First-principles data

periclase (MgO)
functional: LDA
birefringence (extraordinary less ordinary index): 0.000

cubic Li8TeS3 in Pm-3m
functional: PBEsol
birefringence (extraordinary less ordinary index): 0.000

cubic Ba3SrCl8 (barium strontium chloride) in Pm-3m
functional: PBEsol
birefringence (extraordinary less ordinary index): 0.000

cubic Al4As3P in P-43m
functional: PBEsol
birefringence (extraordinary less ordinary index): 0.000

α-CsCl
functional: LDA
birefringence (extraordinary less ordinary index): 0.000

anatase HfO2
functional: PBEsol
birefringence (extraordinary less ordinary index): -0.025

tetragonal CdAlGaS4 (cadmium aluminum gallium sulfide) in I-4
functional: PBEsol
birefringence (extraordinary less ordinary index): -0.023

tetragonal ScInN2 (scandium indium nitride) in I-42d
functional: PBEsol
birefringence (extraordinary less ordinary index): 0.012

cubic Zn4TeSe3 in P-43m
functional: LDA
birefringence (extraordinary less ordinary index): 0.000

MgCdGe2O6 in R3
functional: PBEsol
birefringence (extraordinary less ordinary index): -0.066

Rb4ICl3 in Pm-3m
functional: PBE
birefringence (extraordinary less ordinary index): 0.000

trigonal Cs3Br2Cl in P-3m1
functional: PBEsol
birefringence (extraordinary less ordinary index): 0.000